DFT results

In4GaAl2N7 (Cm) was studied in DD-RSH-CAM, where its computed widest gap near the Fermi level equals 1.889 eV and its computed gap between filled and empty levels equals 1.889 eV.
A (100)-oriented film of ZrCoBC (film thickness ~10 Å, plane indexed on the ordered lattice, Pt replacing the outermost Co atoms) was studied in PBEsol, where its mean distance to the nearest neighbour equals 1.821 Å, its height between the outermost atoms equals 8.923 Å and its distance from a replaced site to the nearest atom of the rest of the film equals 2.116 Å.
the (10-11) Sn4SbP2 surface (R-3m) (10.5-Å-thick slab) was studied in HSE06 (remark: doubtful: it includes the strain energy of another functional's geometry), where its surface energy equals 0.41 J/m².
Cd4S3Se (Pm) was studied in HSE06, where its computed widest gap near the Fermi level equals 1.904 eV and its computed gap between filled and empty levels equals 1.904 eV.
Within HISS, Hf2Zr2S7Te (Pm) is found to have a density of states within about 0.4 eV of the Fermi level of 0.039 states/eV per atom.
Within PBEsol+D3(BJ), the (110) SrCaGe surface (F-43m) (5.2-Å-thick slab) is found to have an ionization potential of 2.04 eV.
Neutral antisite tin on the sulfur sublattice (next to 4 Hg and 2 Sn) in Sn2HgS3 (I4/mmm) (cell size N_atoms = 30) was studied in vdW-DF-C09, where its density of states within about 0.4 eV of the Fermi level equals 0.233 states/eV per atom.
Within TPSS, the (110) LiScPdGe surface (F-43m) (8.8-Å-thick slab) is found to have a work function of 2.71 eV.